Simulation summary

* Hf6FeZn5 (space group Immm): r²SCAN magnetic polarization J 0.017 T, spin polarization ratio at the Fermi level 62 %
* Eu$_{4}$OSb$_{2}$ (space group I4/mmm): r2SCAN+rVV10 real part of the dielectric function at 633 nm 7.5, imaginary relative permittivity (2nk) at 633 nm 4.8
* Ac2HgF8 (space group C2/m): r²SCAN conduction-band effective mass 0.87 m_e
* NiPd12In3 (space group P4/mmm): r²SCAN net magnetization 0.0 Bohr magnetons per atom
* K$_{2}$LiPSe$_{4}$ (space group Fddd): r2SCAN+rVV10 DOS effective mass m$_{d}$* of the conduction band 2.1 m_e, CB effective density of states at 300 K 7.5e+19 cm^-3, energy separation to the next conduction band 0.29 eV, hole effective mass 1.2 m_e, valence band DOS mass 2.0 m_e, effective DOS N$_{v}$ (T = 300 K) 6.9e+19 cm^-3
* Ir2Al8Ge (space group C2/m): r²SCAN worst-axis resistivity scaling figure of merit ρ$_{0}$ × λ 23.0 ×10⁻¹⁶ Ω m²
* MnP$_{2}$Ti$_{6}$ (space group P$\bar{6}$2m): r²SCAN principal EFG component V$_{zz}$ at the Mn site 4.12 ×10²¹ V/m², (V$_{xx}$ − V$_{yy}$)/V$_{zz}$ at the Mn site 0.00, Mn quadrupolar coupling constant C$_{Q}$ (absolute value) 32.9 MHz, highest nuclear quadrupole resonance frequency of manganese 9.86 MHz, principal EFG component V$_{zz}$ at the P site 0.68 ×10²¹ V/m², (V$_{xx}$ − V$_{yy}$)/V$_{zz}$ at the P site 0.00
* As$_{2}$HgO$_{7}$Sr (space group P$\bar{1}$): r2SCAN + SOC spin splitting of the valence band 0.00 meV, k-linear spin-splitting coefficient of the valence band 0.00 eV Å, SOC-induced conduction-band spin splitting 0.00 meV, conduction-band spin-splitting coefficient α 0.00 eV Å
* In$_{2}$Mg$_{5}$Sc (space group Amm2): r²SCAN N(E$_{F}$) 0.42 per eV per atom
* D022 Ni$_{3}$Ta: r²SCAN K$_{0}$ 244 GPa
* AcBi$_{2}$Cs$_{3}$O$_{6}$ (space group P$\bar{3}$m1): HSE calculated band-gap energy 3.9 eV
* GaLaPtY (space group Amm2): r²SCAN principal EFG component V$_{zz}$ at the La site 6.51 ×10²¹ V/m², (V$_{xx}$ − V$_{yy}$)/V$_{zz}$ at the La site 0.29, La quadrupolar coupling constant C$_{Q}$ (absolute value) 32.4 MHz, highest nuclear quadrupole resonance frequency of lanthanum 6.89 MHz, principal EFG component V$_{zz}$ at the Y site 2.30 ×10²¹ V/m², (V$_{xx}$ − V$_{yy}$)/V$_{zz}$ at the Y site 0.64